Simulation summary

hybrid DFT (HSE06) gives Pd_Li (site 2 of 3) in Li₅HF₄ (R-3m) (1 in 20) a calculated widest gap near the Fermi level of 3.774 eV and a calculated gap between filled and empty levels of 0.000 eV.
HISS gives In2Ga2P3Sb (P1) a calculated widest gap near the Fermi level of 0.871 eV and a calculated gap between filled and empty levels of 0.871 eV.
evGW@r²SCAN gives Zn_Mg in Mg₂CuAlSe₄ (I-42m) (1 in 8) a calculated widest gap near the Fermi level of 2.618 eV and a calculated gap between filled and empty levels of 2.618 eV.
r²SCAN+rVV10 predicts that a neutral O vacancy (2-fold site) in K2SrCr2O8 (R-3m) (52-atom cell) (remark: doubtful: the cell's symmetry or starting geometry may have kept it from a lower structure) has a calculated widest gap near the Fermi level of 1.802 eV and a calculated gap between filled and empty levels of 0.000 eV.
hybrid DFT (HSE06) gives HfGe2SiO8 (C2/m) a calculated widest gap near the Fermi level of 4.405 eV and a calculated gap between filled and empty levels of 4.405 eV.
r²SCAN+rVV10 gives Hf_Sc in Sc₂CrSbO₈ (Cmmm) (1 in 8) a calculated widest gap near the Fermi level of 0.430 eV and a calculated gap between filled and empty levels of 0.000 eV.
hybrid DFT (HSE06) gives GeS2 (Pc) a calculated widest gap near the Fermi level of 3.558 eV and a calculated gap between filled and empty levels of 3.558 eV. In the lab, GeS2 (phase not stated) shows a band gap of 3.4 eV.
optB88-vdW gives SnGe₂Te₃ (P3m1) a calculated widest gap near the Fermi level of 0.489 eV and a calculated gap between filled and empty levels of 0.489 eV.
DSH predicts that Vac_O⁰ in SnGeSiO₆ (P312) (27-atom cell) has a calculated widest gap near the Fermi level of 3.453 eV and a calculated gap between filled and empty levels of 3.453 eV.
hybrid DFT (HSE06) predicts that Vac_As⁰ (site 2 of 4) in Ga₆NPAs₄ (Cm) (36-atom cell) has a calculated widest gap near the Fermi level of 0.586 eV and a calculated gap between filled and empty levels of 0.000 eV.
vdW-DF-cx gives As substituting for Cd in CdCN2 (R-3m) (1 in 8) a calculated widest gap near the Fermi level of 1.831 eV and a calculated gap between filled and empty levels of 0.000 eV.
PBEsol+D3(BJ) predicts that ordered Ga₀.₄Al₀.₆P (I-4m2) has a calculated widest gap near the Fermi level of 1.464 eV and a calculated gap between filled and empty levels of 1.464 eV.